Simulation summary

Q: What does GGA-PBEsol give for monoclinic Ca2AlGeP (space group P21/m, No. 11) (remark: doubtful: it relaxed to a cell whose proportions differ from the given one's by over 8%)?
A: The computed gap between the highest occupied and lowest unoccupied levels is 0.000 eV.

Task: estimate the HISS result for a neutral Si monovacancy in monoclinic Ge7Si (space group Pm, No. 6) (32-atom cell) (remark: doubtful: the moment doesn't fit the electron count, so bands are partly filled on this k-mesh).
Answer: computed gap between the highest occupied and lowest unoccupied levels 0.000 eV, net spin magnetization integrated over the cell 0.750 μB and maximum site-projected spin moment 0.207 μB

Q: What does HISS give for Cu2ZnSnSe4 (space group I-42m)?
A: The computed gap between the highest occupied and lowest unoccupied levels is 1.019 eV.

Q: What does WC give for monoclinic AlIn8As9 (space group Cm, No. 8) (close pair)?
A: The computed gap between the highest occupied and lowest unoccupied levels is 0.000 eV.

Q: What does HSE give for substitutional Ru on the In site (site 1 of 4) in trigonal In2AlP2As (space group P3m1, No. 156) (1 in 16)?
A: The computed gap between the highest occupied and lowest unoccupied levels is 0.000 eV.

Q: What does rev-vdW-DF2 give for monoclinic CdIn5Ga2As6Sb2 (space group Cm, No. 8) (far pair)?
A: The computed gap between the highest occupied and lowest unoccupied levels is 0.000 eV.

Task: estimate the GGA-PBEsol result for Ru substituting for Cd in CdSe (space group Fm-3m) (12.5% Ru).
Answer: computed gap between the highest occupied and lowest unoccupied levels 0.000 eV

Q: What does rVV10 give for P substituting for S (site 6 of 6) in HfTiS3Se (space group Cm) (1 in 18)?
A: The computed gap between the highest occupied and lowest unoccupied levels is 0.000 eV.

Q: What does MS-B86bl give for orthorhombic TiPtSi (space group Pnma, No. 62)?
A: The computed gap between the highest occupied and lowest unoccupied levels is 0.000 eV.

Task: estimate the DD-RSH-CAM result for N substituting for O (site 2 of 8) in Hf3ZrO8 (space group Pm) (1 in 16).
Answer: computed gap between the highest occupied and lowest unoccupied levels 3.486 eV, net spin magnetization integrated over the cell 1 μB and maximum site-projected spin moment 0.773 μB

Task: estimate the r²SCAN result for Ga4P3Sb (space group R3m).
Answer: computed gap between the highest occupied and lowest unoccupied levels 0.147 eV

Q: What does DD-PBE0 give for substitutional Te on the I site in rhombohedral NaICl2 (space group R-3m, No. 166) (1 in 7)?
A: The computed gap between the highest occupied and lowest unoccupied levels is 2.302 eV, the net spin magnetization integrated over the cell is 1 μB and the maximum site-projected spin moment is 0.619 μB.